DFT results

## Mo at the (10-12)[1-210] symmetric tilt grain boundary in hcp Ru, substituting for Ru 1.9 Å from the boundary plane, one solute atom per 0.69 nm²
r²SCAN results
remark: this method missed its lab check
impurity segregation energy with respect to the substitutional position in bulk Ru (negative = attractive): -0.09 eV